| crystal | symmetry | system | functional | remark | result |
|---|---|---|---|---|---|
| tetragonal ThRuSi3 | I4mm | - | r2SCAN | - | lattice constant a 4.228 Å; lattice constant c 9.903 Å |
| tetragonal Ni8Au | I4/mmm | - | HSE06 | doubtful: the cell isn't fully relaxed | formation energy -0.1 eV per atom |
| (100)-oriented tetragonal BaMg2AuAg surface | I4mm | 8.9 Å thin film | PBEsol | - | work function 3.3 eV |
| Sc4ZrNi5 | P4/mmm | (101) surface, 6.1 Å film | MACE-MPA-0 (machine-learned potential) | - | surface energy 1.6 J/m² |
| BaIrGe | P4/nmm | (100) surface, 6.3 Å film | MACE-MPA-0 (machine-learned potential) | - | surface energy 0.6 J/m² |
| (010)-oriented orthorhombic GaAlN2 surface | Pna21 | 9.4 Å thin film | LAK | - | computed band gap 3.0 eV |
| rhombohedral KRhSe2 | R3m | Mn_Rh center, with 25% manganese | optB88-vdW | - | net spin moment of the cell 4 μB; largest spin moment on one atom 3.824 μB |
| monoclinic Cu2In2Te3S | C2 | - | PBEsol | - | volume 27 Å³ per atom |
| tetragonal Mg5Au4Ge | P4/mmm | - | r2SCAN+SOC | - | density of states within about 0.2 eV of the Fermi level 0.266 states/eV per atom |
| orthorhombic MgHfTiAg | Cmm2 | - | r2SCAN | - | elastic Debye temperature 308.4 K |
| orthorhombic CdZnS2 | Pmm2 | P_S center (next to 4 Cd), 1 in every 12 substituted | r2SCAN | doubtful: the moment doesn't fit the electron count, so bands are partly filled on this k-mesh | net spin moment of the cell 0.776 μB; largest spin moment on one atom 0.189 μB |
| (001)-oriented tetragonal Co2Ni surface | I41/amd | 15.5 Å thin film | BEEF-vdW | - | work function 4.8 eV |
| NiTa2O6 | P42/mnm | (001) surface, 4.5 Å film | PBEsol | - | surface energy 2.9 J/m² |
| rhombohedral Zn2Cr3GaSe8 | R-3m | - | TM | not the ground state | largest spin moment on one atom 2.966 μB |
| tetragonal HfGe2BiO8 | I-4m2 | - | HSE06 | - | computed band gap 0.0 eV |
| CaLaPd4Ga2 | P-6m2 | (11-20) surface, 4.4 Å film | r2SCAN | - | density of states within about 0.2 eV of the Fermi level 0.548 states/eV per atom |